Simulation summary

| compound | symmetry | system | theory | remark | result |
|---|---|---|---|---|---|
| Cd2 Hg1 Te4 Zn1 | R3m | Al replacing Hg, 1 in 4 | r2SCAN+D3(BJ) | doubtful | substitutional energy 0.1 eV |
| Cu4 Nb3 Ti4 W1 | I4mm | - | r²SCAN | - | calculated bandgap 0.0 eV |
| Co1 V10 | C2/m | - | r²SCAN | - | average volume per atom 13 A^3/atom |
| Nb1 Pd4 Pt1 | Cmmm | neutral Nb vacancy, 36-atom cell | r2SCAN+D3(BJ)-ATM | doubtful: the average over energy may be far from the value at the Fermi level itself, and can even change the other way | density of states N(E) averaged over approximately E<sub>F</sub> ± 0.4 eV 0.707 states/eV per atom |
| L12 Pt3Sn | Pm-3m | Co substituting for Pt, 1 in 24 | r²SCAN | - | unit cell dimension a 4.017 Å; ⟨d⟩ from the doped site to its 12 NNs 2.799 Å; relative change in volume per atom -0.588 % |
| Ir4 Ru1 | I4/m | - | r²SCAN | - | density of states N(E) averaged over approximately E<sub>F</sub> ± 0.2 eV 0.849 states/eV per atom |
| Br1 Cs1 F1 | I4/mmm | - | HSE | - | average volume per atom 32 A^3/atom |
| Br1 Cl5 Rb2 Ru1 | I4mm | (100) slab, 7.0 Å film | HSE | - | net spin moment 0.2 μ_B/atom |